Computed values

orthorhombic CuLa3Ge2 [Pnma], (102) surface plane by r²SCAN -> surface energy 0.9 J m⁻²
orthorhombic LiAlH4 (lithium aluminum hydride) [Cmmm], (100) surface plane by r²SCAN -> surface energy 0.1 J m⁻²
WNiIr2 [Cmcm], (001) surface, no spin by GGA-PBEsol -> surface energy 2.7 J m⁻²
hexagonal Pd6PrSi4 [P-6m2], (10-10) surface plane by r²SCAN -> surface energy 1.3 J m⁻²
LaAuCd [P-62m], (20-21) surface by r²SCAN -> surface energy 0.9 J m⁻²
tetragonal Cd2Nb3Li9 [P4/mmm], (001) surface plane, another cut by GGA-PBEsol -> surface energy 0.5 J m⁻²
V3CAs [Cmcm], (010) surface by r²SCAN -> surface energy 1.7 J m⁻²
cubic Ru3TaC [Pm-3m], (110) surface plane by GGA-PBEsol -> surface energy 2.4 J m⁻²
Nb12AlGe2Sb [Fm-3], (100) surface by GGA-PBEsol -> surface energy 2.3 J m⁻²
tetragonal Al2Pd5Pr [I4/mmm], (001) surface plane by r²SCAN -> surface energy 1.4 J m⁻²
tetragonal Pd2PrSi2 [I4/mmm], (112) surface plane by r²SCAN -> surface energy 1.4 J m⁻²
K2OsO2Cl4 [I4/mmm], (101) surface by r²SCAN+rVV10 -> surface energy 0.2 J m⁻²